Calculations on CsSrInBr<sub>6</sub> (P312) with r²SCAN+rVV10 yield a valence-band separation E<sub>v1</sub> − E<sub>v2</sub> of 0.00 eV.